DFT results

| Compound | Space group | System | Method | Remark | Result | observed |
|---|---|---|---|---|---|---|
| SiTeS | P2₁/c | point defect Al_Si | the study of a defect (r2SCAN+rVV10, against HSE06's band edges, with one trapped carrier's self-interaction removed) | - | ΔE_f of the defect at midgap under optimal growth conditions for its formation 0.44 eV | - |
| ScNi12Sn3 | P4/mmm | (112) surface | r2SCAN | - | WF 4.4 eV | - |
| spinel manganese ferrite | - | - | r2SCAN+U | - | maximum local magnetic moment 3.99 μB; saturation magnetisation μ_0M_s 0.75 T; magnetic energy difference ΔE = E_other − E_FM (lowest-energy other order) -170 meV per magnetic atom | ordered moment = 4.6 μB (spinel, for Mn, 4.2 K, tetrahedral A site, neutron diffraction), saturation magnetisation = 0.503 T (spinel, 298 K) |
| alpha-MoB2 | P6/mmm | (10-11) surface | r2SCAN | - | WF 4.9 eV | - |
| Na₂ReO₃ | P6₃/mcm | - | r2SCAN+rVV10 | - | ΔE_f -1.9 eV/atom | - |
| TaRuB | Pmma | (201) surface | r2SCAN+rVV10 | - | surface energy σ 3.5 J/m2 | - |
| K₂AsP₂ | Fddd | - | optB86b-vdW | - | V/N 29 Å³ per atom | - |
| (101̄2)-oriented LiGeSbTe₃ surface | P3m1 | - | r2SCAN | - | surface energy σ 0.2 J/m2 | - |
| Dy₆IrO₁₂ | R3̄ | - | HSE06 | 4f levels left out | calculated direct band gap 2.13 eV; calculated band-gap energy (incl. SOC) 1.86 eV | - |
| antiperovskite Sc3InN | Pm-3m | (100) surface | RPBE | on the Sc2N side of (100), with the saddle 1.07 eV below the gas | DFT-RPBE N₂ dissociation barrier starting from the gas-phase molecule 0.00 eV | - |
| Ho₂Ir₂Si | Immm | elements: metals | r2SCAN | - | lowest E_f (antisite pair) 1.15 eV | - |
| TiCoSi | Pnma | - | r2SCAN | - | rigidity modulus 106 GPa; E-modulus 267 GPa | - |